Simulation summary

Q: What does RPBE give for orthorhombic Mo2Nb3CN4 (space group Amm2) (biaxially strained by +1.5% in the (001) plane)?
A: The atomic volume is 11.1 Å³ per atom.

Task: estimate the PW91 result for tetragonal Bi2O2Se (space group I4/mmm) (under uniaxial strain of +1.5% in the [001] direction).
Answer: theoretical Eg 0.56 eV

Measurements on In2Zn2O5 (phase not stated) find a band gap of 2.9 eV (3.6e+20 carriers per cm³).
Q: What does PBEsol give for hexagonal In2Zn2O5 (space group P63/mmc) (biaxially strained by +1% in the (0001) plane)?
A: The theoretical Eg is 0.75 eV.

Q: What does PBE+U give for orthorhombic ZrMnNaF7 (space group Cmcm)?
A: The magnetic moment per atom is 0.50 μB/atom.

Q: What does r2SCAN+D3(BJ) give for cubic Ag2LiSb (space group Fm-3m)?
A: The theoretical Eg is 0.00 eV.

Task: estimate the WC result for orthorhombic NiFeB (space group Ima2) (biaxially strained by +2.4% in the (001) plane).
Answer: theoretical Eg 0.00 eV

When unstrained MnSe (NiAs type, P63/mmc) is measured, a = 3.87, c = 6.3 Å (powder, 4.2 K, neutron diffraction). When unstrained MnSe (cubic, Fm-3m) is measured, the density is 5.45 g/cm³ (298 K).
Task: estimate the PBE result for NiAs-type MnSe (biaxially strained by +1% in the (0001) plane).
Answer: cell parameter a 3.822 Å, lattice parameter c 6.113 Å, mass density 5.751 g/cm3, average nearest-neighbour interatomic distance 2.684 Å, minimum distance from Se to its nearest neighbors 2.684 Å and largest Se–ligand distance in the first coordination shell 2.684 Å

Q: What does MACE-MPA-0 (machine-learned potential) give for trigonal CuAgIrRu (space group P3m1)?
A: The polycrystalline shear modulus in the Voigt-Reuss-Hill approximation is 63.98 GPa, the Hill Young's modulus EH is 170.5 GPa, the C11 is 330.1 GPa, the C12 is 147.3 GPa, the C13 is 95.89 GPa and the C33 is 227.5 GPa.

Q: What does PBE give for rhombohedral VZrC2 (space group R-3m) (under uniaxial strain of -3.6% in the [11-20] direction)?
A: The DOS within ~0.2 eV of EF is 0.443 states/eV per atom, the mean carrier speed at the Fermi energy is 3.994 10⁵ m/s, the strain energy Es is 19.59 meV per atom and the σ_uniaxial (tensile > 0) is -16.02 GPa.

Q: What does r2SCAN give for monoclinic CrLaKO3 (space group C2) (biaxially strained by +2.4% in the (001) plane)?
A: The magnetic moment per atom is 0.00 μB/atom.

Q: What does PBE give for ScMn6Ge6 (space group P6/mmm) (+1% uniaxial strain along [1-100])?
A: The magnetic moment per atom is 0.90 μB/atom.

Task: estimate the PET-MAD-S 1.6 (machine-learned potential) result for tetragonal CuGaRbAs2 (space group P-4m2).
Answer: lowest Γ-point phonon frequency excluding acoustic modes (imaginary reported as negative) 23.10 cm^-1

Task: estimate the PBE result for tetragonal TaHfN2 (space group P4/mmm).
Answer: DOS within ~0.2 eV of EF 0.379 states/eV per atom and mean carrier speed at the Fermi energy 9.698 10⁵ m/s

Q: What does PBEsol give for tetragonal TeSe3 (space group P4/mmm) (under uniaxial strain of +1.6% in the [001] direction)?
A: The lowest Γ-point phonon frequency excluding acoustic modes (imaginary reported as negative) is 58.15 cm^-1.

Q: What does HSE06 give for cubic Co4AlLiSe8 (space group F-43m)?
A: The theoretical direct band gap is 1.727 eV.

Q: What does TPSS give for BePbSSe (space group P3m1)?
A: The theoretical Eg is 0.46 eV.